Calculated properties

bare Pt(111), surface Pt atom (bonded to 9 Pt, and to C of the adsorbate; 0.2 Å above the adsorbate-free surface's top heavy atom; Pt-Pt 2.73 to 2.96 Å, Pt-adsorbate C 2.05 Å; one of 4 alike) beside reacted Mo(CO)6 (split into C5MoO5 (on Pt) and CO (on Pt)), coverage 0.94 per nm² by RPBE ΔSCF on r2SCAN+rVV10 geometries (remark: its lab check passed, but had no case like this; other products may be lower) => Pt 4f7/2 core-level binding energy relative to E_F (calibrated against one experimental peak) 71.21 eV, XPS chemical shift of Pt 4f7/2 from the substrate component 0.15 eV